Calculated properties

Within r2SCAN, monoclinic BaZn(SeO₃)₂ in P2₁/c, #14 is found to have a conduction-band Fröhlich electron–phonon coupling constant of 6.41.
orthorhombic Na₂MgSiO₄ in Pna2₁, #33 (for T = 300 K) was studied in r2SCAN, where its κ_L,a equals 1.2 W/mK.
Within r²SCAN+rVV10 shifted to the HSE06 gap, monoclinic ordered ScBr₀.₅Cl₁.₅ in C2/m, #12 is found to have an α_dir(589 nm) of 15 per μm.
Ba2IrGe in Cm was studied in r²SCAN+rVV10, where its volume per atom equals 36 Å³/atom.